Computed values

compound, space group, functional, result
Au2Sr, "I4_1/amd, tetragonal", DFT-r2SCAN, mean Bader charge (Sr) 1.48 e; mean Bader charge (Au) -0.74 e
C4Ca5S, "Cm, monoclinic", DFT-r2SCAN, plasma frequency 1.60 eV; rms Fermi velocity 2.46 ×10⁵ m/s; resistivity times mean free path 50.8 ×10⁻¹⁶ Ω m²; lowest plasma frequency 0.86 eV; highest plasma frequency 1.87 eV; resistivity times mean free path along best axis 36.5 ×10⁻¹⁶ Ω m²